Computed values

Crystal & System & Theory & Remark & Result \\
\hline
H-terminated Si(001)-(2×1) except at the reaction site & reaction Cl* + H* → HCl(g) (recombinative desorption) at neighbouring atoms of two dimers in one row (Si-Cl and Sn-H), surface supercell of 2.36 nm² & r²SCAN+rVV10 & the saddle may be that of another motion & d(Cl–H) at the TS (bond formed) 1.29 Å; TS bond length of the Sn–H bond that is cleaved 5.14 Å; TS bond length of the Si–Cl bond that is cleaved 2.76 Å; lower bound on the imaginary frequency of the transition state 137 cm^-1 \\
otherwise clean Ge(001)-2×1 with one Sn atom as the first atom's dimer partner & reaction Cl* + H* → HCl(g) (recombinative desorption) at neighbouring atoms of two dimers in one row (Ge-Cl and Ge-H), surface supercell of 2.56 nm² & r²SCAN+rVV10 & - & d(Cl–H) at the TS (bond formed) 1.45 Å; TS bond length of the Ge–H bond that is cleaved 2.03 Å; TS bond length of the Ge–Cl bond that is cleaved 2.61 Å; lower bound on the imaginary frequency of the transition state 128 cm^-1 \\
otherwise unpassivated Si(001)-(2×1) with Ge in the topmost layer & reaction Cl* + H* → HCl(g) (recombinative desorption) at the two atoms of one dimer (Ge-Cl and Ge-H), surface supercell of 2.36 nm² & r²SCAN+rVV10 & - & d(Cl–H) at the TS (bond formed) 1.44 Å; TS bond length of the Ge–H bond that is cleaved 2.03 Å; TS bond length of the Ge–Cl bond that is cleaved 2.58 Å; lower bound on the imaginary frequency of the transition state 188 cm^-1 \\
otherwise H-passivated Si(001) 2×1 strained +3.0% in plane & reaction Cl* + H* → HCl(g) (recombinative desorption) at neighbouring atoms of two dimers in one row (Si-Cl and Si-H), surface supercell of 2.51 nm² & r²SCAN+rVV10 & - & d(Cl–H) at the TS (bond formed) 1.36 Å; TS bond length of the Si–H bond that is cleaved 2.19 Å; TS bond length of the Si–Cl bond that is cleaved 3.35 Å; lower bound on the imaginary frequency of the transition state 127 cm^-1 \\
Cl-terminated Ge(001)-(2×1) except at the reaction site & reaction Cl* + H* → HCl(g) (recombinative desorption) at the two atoms of one dimer (Ge-Cl and Ge-H), surface supercell of 2.56 nm² & r²SCAN+rVV10 & - & d(Cl–H) at the TS (bond formed) 1.46 Å; TS bond length of the Ge–H bond that is cleaved 2.02 Å; TS bond length of the Ge–Cl bond that is cleaved 2.46 Å; lower bound on the imaginary frequency of the transition state 294 cm^-1 \\